Calculated properties

| compound | space group | method | formation energy per atom [eV atom⁻¹] | lab value |
|---|---|---|---|---|
| In3Sc7 | Cmmm | r²SCAN+rVV10 | -0.4 | - |
| ordered Hf0.25Ti0.75C | Cmmm | r2SCAN | -1.0 | - |
| Ni3ZrGe2 | Pnma | r2SCAN | -0.4 | - |
| Al2BaSb2O7 | R32 | r2SCAN | -2.5 | - |
| MgTi3Co4 | R-3m | r2SCAN | -0.3 | - |
| La2Zn6Ge3 | P-62m | r2SCAN | -0.5 | - |
| AlYN2 | Pna2_1 | HSE06 | -1.5 | - |
| Ga12AuY4 | Im-3m | r2SCAN | -0.6 | - |
| Ge5Te6 | R-3 | r2SCAN | 0.0 | - |
| In2Zn3Te6 | R3 | r2SCAN | -0.5 | - |
| Ge2TeS2 | Cc | r²SCAN+rVV10 | -0.1 | - |
| MnLaSrSbO6 | Pc | r2SCAN | -2.6 | - |
| MoFeLaCaO6 | P2_1 | r²SCAN+U | -2.7 | - |
| Mg8Ho3 | R-3m | r²SCAN+rVV10 | -0.1 | - |
| Mn7SiO12 | I4_1/acd | r2SCAN | -2.2 | formation enthalpy -4260 kJ/mol (braunite, 298.15 K) |
| Ti2CdO5 | Cmcm | r²SCAN+rVV10 | -2.8 | - |